DFT results

Calculations on orthorhombic VIr with r²SCAN yield a density of 14.85 g/cm³, an energy above competing phases of -47 meV/atom, a cohesive energy of 6.50 eV/atom and a states at Fermi level of 0.38 per eV per atom. With r²SCAN+rVV10, we obtain for BaAl2Te4 (P4/nbm) a formation energy of -1.06 eV/atom. With RPBE, we obtain for the WPt(111) surface (Fd-3m) an adsorption energy of whole N2 in RPBE of -0.59 eV. With r²SCAN+U, we obtain for Zn16VW7O32 (C2) a density of 6.54 g/cm³, an energy above competing phases of 165 meV/atom and a states at Fermi level of 0.16 per eV per atom. Calculations on the UCo2Si2(105) surface (I4/mmm) with r²SCAN yield a work function of 3.76 eV. With r²SCAN, we obtain for Zr31NbGa16 (Fmm2) a net magnetic moment of 0.00 μB/atom. Calculations on P on Se's site in Cd5SeS4 (R3m) with the study of a defect (r²SCAN+rVV10, against HSE06's band edges) yield a defect's formation energy in mid-gap, under the growth that favours it of 1.02 eV. With HSE, we obtain for Rb2SbBr5 (Pnma) a theoretical least direct gap of 2.99 eV and a theoretical band gap with spin-orbit coupling of 2.73 eV. With r²SCAN+rVV10, we obtain for the ScTaN2(20-21) surface (P6_3/mmc) a surface energy of 2.85 J/m2. With HSE, we obtain for Cu2HgGeTe2S2 (Fmm2) a theoretical least direct gap of 0.55 eV. Calculations on YMoF6 (R-3) with r²SCAN+U yield a volume of 17.9 Å³/atom. With GGA-PBEsol, we obtain for the Zr5Al3N(21-32) surface (P6_3/mcm) a work function of 3.59 eV. Calculations on A15 Ta3Sn with r²SCAN+rVV10 yield a shear modulus of 42 GPa and a Young's modulus of 118 GPa. With r²SCAN, we obtain for interstitial Ag in CuGe12Si16P3 (P1) (remark: may include the filling of a band, with the framework broken) a binding energy of one added Ag atom of -2.24 eV. With r²SCAN+U, we obtain for the neutral point defect Va_V in V3MoO6 (R3) a change of the net moment by a vacancy of 1 μB. Calculations on Ba2Sn3S8 (C2/m) with r²SCAN yield a volume of 27.8 Å³/atom.